Calculated properties

With r²SCAN+rVV10, we obtain for CsS2Yb [R-3m] (remark: without LO-TO splitting) a highest zone-center phonon of 270 cm⁻¹.